First-principles data

Task: estimate the r²SCAN result for ordered Ge0.25Si0.75 (P-6m2) (-3% (0001) biaxial strain).
Answer: energy relative to the unstrained cell 28.71 meV/atom and mean in-plane stress, positive in tension -7.714 GPa

Task: estimate the GGA-PBEsol result for Al2NP (P3m1) (+0.8% (11-20) biaxial strain).
Answer: energy relative to the unstrained cell 1.254 meV/atom and mean in-plane stress, positive in tension 1.824 GPa

Task: estimate the PET-OMAD-S+D3(BJ) (machine-learned potential) result for BeTe (F-43m) (+0.5% biaxial strain in the (111) plane).
Answer: energy relative to the unstrained cell 0.460 meV/atom and mean in-plane stress, positive in tension 0.707 GPa

Q: What does MACE-MPA-0 (machine-learned potential) give for HfGeO4 (Cmmm) ((001) plane strained biaxially by +3%, remaining dimensions unchanged)?
A: The energy relative to the unstrained cell is 23.35 meV/atom and the mean in-plane stress, positive in tension is 10.30 GPa.

Q: What does rSCAN give for Sc2InN3 (P-3m1) (-0.5% uniaxial strain along [0001])?
A: The energy relative to the unstrained cell is 0.356 meV/atom and the uniaxial stress, positive in tension is -1.869 GPa.

Q: What does PET-OMAD-S (machine-learned potential) give for RuPt (P4/mmm) (under +6.75% shear between [100] and [001])?
A: The energy relative to the unstrained cell is 40.12 meV/atom and the shear stress is 13.54 GPa.

Q: What does GGA-PBEsol give for wurtzite GaN (P63mc) (+2% biaxial strain in the (11-20) plane)?
A: The energy relative to the unstrained cell is 10.79 meV/atom and the mean in-plane stress, positive in tension is 7.482 GPa.

Q: What does SevenNet-l3i5 (machine-learned potential) give for InGa2N3 (P3m1) (+1.2% (0001) biaxial strain)?
A: The energy relative to the unstrained cell is 3.725 meV/atom and the mean in-plane stress, positive in tension is 3.708 GPa.